DFT results

We ran GGA-PBEsol on B6 Mg3 Ni18 Pt2 [Cm, monoclinic] (well-separated dopants) and found that its shortest Pt–Pt distance is 4.079 angstrom.
We ran HSE06@PBE on the (110) surface plane of NaCl-type CsI (film 10.8 angstroms in thickness) and found that its EA is 1.4 eV. Experimentally, CsI (Pm-3m) has an electron affinity of 0.1 eV.